Computed values

formula	symmetry	case	measured	theory	remark	result
sodium lithium bismuth sulfide NaLi2Bi3S6	No. 12	-	-	PBE	doubtful	hole mass (harmonic mean over directions) 1.412 m_e
chromium aluminum niobium sulfide Cr2AlNbS6	No. 146	-	-	PBE	-	net moment 0.4 μB/atom
magnesium zinc oxide MgZnO2	No. 12	-	-	rigid-ion Morse (force field)	-	volume 9 Å³/atom
vanadium chromium oxide V3CrO8	No. 65	+1.5% (001) biaxial strain	-	revPBE	-	net moment 0.4 μB/atom
Hg2AsF	R3m	-	-	PET-MAD-S 1.6 (machine-learned potential)	without LO-TO splitting	top optical phonon 213 cm-1
HfSe2 (hafnium(IV) selenide)	No. 164	lattice fixed to that of HfS2	-	LDA	-	density of states within about 0.2 eV of the Fermi level 0.157 states/eV per atom; mean Fermi velocity 4.266 10⁵ m/s
InF3 (indium trifluoride)	No. 167	-	band gap = 8.2 eV	vdW-DF-cx	-	calculated band gap 4.3 eV
In2TeSe	R3m	-3% biaxial strain in the (0001) plane	-	PBE+D3(BJ)	without LO-TO splitting	top optical phonon 219 cm-1
magnesium cadmium zinc oxide MgCd2Zn3O6	No. 21	+1% (010) biaxial strain	-	PET-MAD-S 1.6 (machine-learned potential)	-	volume 13 Å³/atom
AsNbPTa	No. 44	-2% (001) biaxial strain	-	PBE	-	volume 16 Å³/atom
wurtzite cadmium(II) selenide	No. 186	+1.6% biaxial strain in (0001), no Poisson relaxation	unstrained CdSe (P63mc): band gap = 1.8 eV (0 K)	HSE06@PBE	-	calculated smallest direct gap 1.376 eV
NbS7SeW3	No. 156	ε = +1.6% along [11-20], all other strain components zero	-	GFN1-xTB (tight binding)	-	density of states within about 0.4 eV of the Fermi level 0.251 states/eV per atom; energy relative to the unstrained cell 2.429 meV/atom; uniaxial stress, positive in tension 2.681 GPa
zinc nitride ZnN2	No. 139	-	-	PBEsol	-	density of states within about 0.2 eV of the Fermi level 0.560 states/eV per atom; mean Fermi velocity 5.496 10⁵ m/s
cadmium aluminum hafnium oxide CdAl2HfO6	No. 164	-	-	LDA	-	volume 11 Å³/atom
Al2AsGa2P3	No. 8	-	-	PBE	-	shortest distance from Ga to its first shell of neighbours 2.393 Å; longest distance from Ga to its first shell of neighbours 2.468 Å
potassium lanthanum tin oxide KLaSn2O6	No. 123	at 7.5 GPa	-	PBE	-	volume 13 Å³/atom